Calculated properties

crystal, case, method, remark, result
amorphous indium gallium zinc oxide with an atomic ratio of In:Ga:Zn = 10:1:1, metal atom (of those within 4 Å) whose 1s level changes most at an O vacancy (charge +2), r²SCAN ΔSCF, not checked against measurements; a learned potential made the glass; some sites aren't minima in HSE06; some sites include a lasting rearrangement of the glass, site-to-site variation (1σ) in the In 3d core-level shift across the 16 sites where the atom in question is In 0.25 eV
amorphous InGaZnO4, nearest metal to an H on metal at interstitial H (charge -1), r²SCAN ΔSCF, not checked against measurements; a learned potential made the glass; some sites include a lasting rearrangement of the glass; most sites probably have a lower form, site-to-site variation (1σ) in the In 3d core-level shift across the 16 sites where the atom in question is In 0.22 eV; site-to-site variation (1σ) in the Zn 2p core-level shift across the 30 sites where the atom in question is Zn 0.24 eV